Computed values

## low-density a-InGaZnO<sub>4</sub> (ρ = 5.24 g/cm³), H atom (neighbours Zn at 1.54 Å (which has 3 O); nearest O at 2.44 and 2.61 Å) at an O vacancy holding one H (charge -1; as H on metal; the missing O was bonded to 2 In and 2 Zn; nearest metals In at 1.7 Å, Zn at 1.8 Å, In at 2.1 Å, Zn at 2.3 Å and Ga at 3.4 Å)
DFT (r2SCAN) results
remark: such values missed their lab check, which had only other elements; a learned potential made the glass; it may ionize in a larger cell; metals trap two of the electrons, and in HSE06 such forms are almost never as stable as charge +1
²H quadrupole coupling constant C_Q: 0.072 MHz
EFG asymmetry parameter η: 0.04